Simulation summary

compound  system  functional  remark  specific resistance added to the clean boundary's [fΩ m²]  specific resistance [fΩ m²]  mean electron reflection probability [%]  Landauer conductance per area [×10¹⁵ S/m²]
Zn-on-Ni substitutional defect at a CsCl-type NiAl Σ5 (310)[001] symmetric tilt CSL boundary  3.86 solute atoms per nm²  PBEsol + Landauer transport  the same calculation in r2SCAN missed its lab check on pure metals' clean boundaries; the solute changed the boundary's structure; may not be converged  0.168  0.724  42.2  0.5824
C54 TiSi$_2$ (011) twin boundary with Al substituting for Si  3.53 solute atoms per nm², with a the shortest axis and c the longest  r2SCAN + Landauer transport  this method missed its lab check on pure metals' clean boundaries; the solute hardly binds there; the solute's site lies off the boundary plane; may not be converged  0.138  0.964  37.1  0.3846